{"formula": "downeyite (selenium dioxide)", "case": "P = 4.5 GPa", "xc": "mBEEF", "median energy of optical transitions [eV]": 7.259}
{"formula": "RhAgCs₂F₆", "sg": "No. 225", "xc": "DFT-r2SCAN", "median energy of optical transitions [eV]": 10.12}
{"formula": "Ga₃Sc₅N₈", "sg": "No. 21", "xc": "TASK", "median energy of optical transitions [eV]": 6.696}
{"formula": "PbN₃Cl", "sg": "No. 11", "xc": "G0W0+BSE", "median energy of optical transitions [eV]": 6.122}
{"formula": "KNbO3", "sg": "Pm-3m", "case": "+3% uniaxial strain along [001]", "xc": "HSE06+BSE", "median energy of optical transitions [eV]": 5.102}
{"formula": "indium niobate", "sg": "No. 15", "xc": "DFT-PBEsol", "median energy of optical transitions [eV]": 6.884}
{"formula": "Zn₂Be₂NaP₃", "sg": "No. 160", "case": "67% unlike-species pairs, R3m ordering", "xc": "DFT-HSE06", "median energy of optical transitions [eV]": 5.319, "energy relative to the R3̄m ordering with 67% unlike pairs [meV/atom]": -35.39}
{"formula": "Al₄Ga₂As₃Sb₃", "sg": "No. 156", "xc": "DFT-r2SCAN", "median energy of optical transitions [eV]": 4.086}
{"formula": "Ca₂TeSe₂", "sg": "No. 139", "xc": "DFT (LDA)", "median energy of optical transitions [eV]": 3.411}
{"formula": "FeO₄", "sg": "No. 15", "case": "P = 1.5 GPa", "xc": "HLE17", "median energy of optical transitions [eV]": 1.997}
{"formula": "TeSe₃O₈", "sg": "No. 6", "case": "uniaxial strain ∥ [010]: +2%", "xc": "r²SCAN+D3(BJ)", "median energy of optical transitions [eV]": 7.034, "E_strained − E_unstrained [meV/atom]": 2.044, "uniaxial stress (+ tensile, − compressive) [GPa]": 2.523}
{"formula": "Zn₂Pb₂SeTe₃", "sg": "No. 115", "case": "P = 1.5 GPa", "xc": "DFT-r2SCAN", "median energy of optical transitions [eV]": 3.575}
{"formula": "LaScOSe2", "sg": "P4/nmm", "xc": "TASK", "median energy of optical transitions [eV]": 5.885}
{"formula": "BaAg2SnSe3Te", "sg": "P1", "case": "-3% biaxial strain in the (001) plane", "xc": "MS-B86bl", "median energy of optical transitions [eV]": 4.042, "E_strained − E_unstrained [meV/atom]": 7.334, "average in-plane normal stress (+ tensile, − compressive) [GPa]": -1.221}
{"formula": "Mg₂PN₃", "sg": "No. 36", "xc": "LAK", "median energy of optical transitions [eV]": 10.29}
{"formula": "GaPbInF₆", "sg": "No. 149", "case": "constrained to the InCdGaF₆ lattice", "xc": "DFT-PBEsol", "median energy of optical transitions [eV]": 6.433}
{"formula": "PbBi₂O₅", "sg": "No. 36", "case": "constrained to the Bi₂GeO₅ lattice", "xc": "DFT-r2SCAN", "median energy of optical transitions [eV]": 6.240}
{"formula": "AlKSe₂", "sg": "No. 140", "case": "+2.4% biaxial (001) strain at constant perpendicular cell length", "xc": "DFT-PBEsol", "median energy of optical transitions [eV]": 5.797, "E_strained − E_unstrained [meV/atom]": 4.824, "average in-plane normal stress (+ tensile, − compressive) [GPa]": 1.232}
{"formula": "magnesium telluride", "sg": "No. 136", "case": "uniaxial strain ∥ [100]: +1%, transverse dimensions constant", "xc": "DFT-r2SCAN", "median energy of optical transitions [eV]": 5.625, "E_strained − E_unstrained [meV/atom]": 0.340, "uniaxial stress (+ tensile, − compressive) [GPa]": 0.358}
{"formula": "FrKScAgCl6", "sg": "F-43m", "xc": "TM", "median energy of optical transitions [eV]": 8.658}
{"formula": "MgPbSe₂", "sg": "No. 59", "xc": "HSE06+BSE", "median energy of optical transitions [eV]": 3.088}
{"formula": "PbBa₃O₄", "sg": "No. 38", "xc": "SCAN", "median energy of optical transitions [eV]": 6.552}
{"formula": "BiLi₃O₄", "sg": "No. 217", "case": "constrained to the Li₃NbO₄ lattice", "xc": "MGGAC", "median energy of optical transitions [eV]": 9.150}
{"formula": "2H-CuAlO2", "sg": "P63/mmc", "xc": "HSE06+BSE", "median energy of optical transitions [eV]": 4.881}